Formula, Case, Theory, Remark, Result
magnesium oxide, "Y-on-Mg substitution, charge state +1", r2SCAN, -, ⟨q_Bader⟩ over 6 O atoms at 2.2 Å from the defect centre -1.61 e; ⟨q_Bader⟩ over 9 Mg atoms at 3.1 Å from the defect centre 1.67 e
amorphous HfO₂ with 6.7 OH groups/nm², "surface O atom (bonded to 2 Hf; accepting an H bond from N; 1.4 Å below the adsorbate-free surface's top heavy atom) beside reacted Zr(NMe2)4 (turned into C8H25N4Zr (with H from the slab, on Hf and O)), adsorption density 0.84 nm⁻²", r2SCAN on r2SCAN+rVV10 geometries, "one small patch, and a learned potential made the glass; other products may be lower", "atoms-in-molecules (AIM) charge on O in the ground state -1.26 e; final-state Bader charge of O, including the core-hole charge -0.76 e"
amorphous Si3N4 with 4.3 NH2 and 4.3 NH per nm², "O atom (in C9H10O2Ru; bonded to C) of reacted RuCpEt(CO)2 (inserted into a surface Si-N bond), coverage 0.86 per nm²", r2SCAN on r2SCAN+rVV10 geometries, "one small patch, and a learned potential made the glass; the surface is metastable, as it has a lower form; other products may be lower", "atoms-in-molecules (AIM) charge on O in the ground state -1.21 e; final-state Bader charge of O, including the core-hole charge -0.73 e; screening electrons gained by the adsorbate with the core hole (Bader count, which overstates charge transfer) 0.15"
(101) surface of α-cristobalite SiO₂ with a single-silanol density of 4.9 nm⁻², "surface O atom (bonded to Si, and to Hf of the adsorbate; 0.3 Å below the adsorbate-free surface's top heavy atom) beside the adsorbed product of the step O-H* + Hf(OMe)4 → O-Hf(OMe)3* + MeOH, adsorption density 0.61 nm⁻²", r2SCAN on r2SCAN+rVV10 geometries, the product may have lower forms, "atoms-in-molecules (AIM) charge on O in the ground state -1.46 e; final-state Bader charge of O, including the core-hole charge -0.83 e"
bare monoclinic ZrO2(-111), "surface O atom (bonded to 3 Zr, and to Hf of the adsorbate; 0.4 Å below the adsorbate-free surface's top heavy atom) beside intact adsorbed Hf(NEtMe)4, coverage 0.75 per nm²", r2SCAN on r2SCAN+rVV10 geometries, -, "atoms-in-molecules (AIM) charge on O in the ground state -1.38 e; final-state Bader charge of O, including the core-hole charge -0.85 e"
c-indium oxide, "C-on-O substitution next to an Al-on-In substitution, net charge +2, at the In lattice position having 6 O atoms 2.13 to 2.23 Å away", r2SCAN, -, "O Bader charge (one atom, 4.0 Å from the defect center) -1.29 e"
hydroxylated α-Al₂O₃(0001) surface with 15.3 bridging OH groups per nm², "surface O atom (bonded to H and 2 Al, and to Mg of the adsorbate; 0.1 Å above the adsorbate-free surface's top heavy atom; one of 2 alike) beside the adsorbed product of the step O-H* + MgCp2 → O-Mg(C5H5)* + CpH, adsorption density 0.73 nm⁻²", r2SCAN on r2SCAN+rVV10 geometries, the product may have lower forms, "atoms-in-molecules (AIM) charge on O in the ground state -1.51 e; final-state Bader charge of O, including the core-hole charge -0.93 e"
Ru(0001) with a quarter monolayer of atomic oxygen adsorbed at hcp hollows in a (2×2) arrangement, "surface O atom (bonded to 3 Ru, and to Hf of the adsorbate; 0.2 Å above the adsorbate-free surface's top heavy atom) beside reacted HfCp2Me2 (split into C11H13Hf (on O) and CH3 (on Ru)), adsorption density 0.99 nm⁻²", r2SCAN on r2SCAN+rVV10 geometries, other products may be lower, "atoms-in-molecules (AIM) charge on O in the ground state -1.10 e; final-state Bader charge of O, including the core-hole charge -0.77 e"